Simulation summary

Task: estimate the DFT (r2SCAN) result for Bi3InMo2O12 in C2/c.
Answer: B0 66 GPa

Q: What does DFT (r2SCAN) give for Hf4Ag3Au in P4mm?
A: The B0 is 134 GPa.

Task: estimate the DFT (r2SCAN) result for La2Pd4InGa3 in P-4m2.
Answer: B0 103 GPa

Task: estimate the r2SCAN+rVV10 result for In3Te in Imma.
Answer: B0 37 GPa

Task: estimate the r2SCAN+U result for Ba2NiRhO6 in Fm-3m.
Answer: B0 139 GPa

Q: What does DFT (r2SCAN) give for Hf3GaC2 in P63/mmc?
A: The B0 is 169 GPa.

Q: What does DFT (r2SCAN) give for ZnGa2Se2S2 in P1?
A: The B0 is 48 GPa.

Q: What does DFT (r2SCAN) give for BaPdGe2 in Pmmn?
A: The B0 is 58 GPa.

Q: What does DFT (r2SCAN) give for SrMg4Si3 in P4/mmm?
A: The B0 is 57 GPa.

Task: estimate the DFT (r2SCAN) result for Y6AsP5 in C2/m.
Answer: B0 88 GPa

Q: What does r2SCAN+rVV10 give for Y6SnTe3S2 in C2/m?
A: The B0 is 72 GPa.

Task: estimate the DFT (r2SCAN) result for Ca2Pd4AuSn3 in P-4m2.
Answer: B0 81 GPa

Task: estimate the DFT (r2SCAN) result for Mn3Co3Ga2 in Pmmm.
Answer: B0 103 GPa

Task: estimate the r2SCAN+rVV10 result for RbBS2 in R-3c.
Answer: B0 19 GPa

Task: estimate the DFT (r2SCAN) result for MgGeN2 in I-42d.
Answer: B0 164 GPa

Task: estimate the r2SCAN+rVV10 result for C6H12CaO12Zn in C2/c.
Answer: B0 34 GPa

Q: What does DFT (r2SCAN) give for CaAu2GaGe in P4/nmm?
A: The B0 is 87 GPa.

Task: estimate the DFT (r2SCAN) result for LaY2Ni4Zn2 in C2/m.
Answer: B0 94 GPa

Task: estimate the DFT (r2SCAN) result for PtAuZn2 in P4/mmm.
Answer: B0 159 GPa

Q: What does DFT (r2SCAN) give for Sc2RuZnC in P4/mmm?
A: The B0 is 138 GPa.

Q: What does r2SCAN+rVV10 give for ordered WSe0.5S1.5 in P-6m2?
A: The B0 is 58 GPa.

Task: estimate the DFT (r2SCAN) result for ZrPt5As in P4/mmm.
Answer: B0 203 GPa

Q: What does DFT (r2SCAN) give for LaFeNi3Cu in P-6m2?
A: The B0 is 130 GPa.

Q: What does DFT (r2SCAN) give for Sr2PdSn8 in P4/mmm?
A: The B0 is 52 GPa.